Crystal, Symmetry, Method, Remark, "E_mix (ref. HfSnGe2O8 and HfSnSi2O8, both Cm) [meV per atom]"
HfSnSiGeO8, Cm, DFT (PBE), doubtful: the cell and its end members may not have kept one structure, 4.381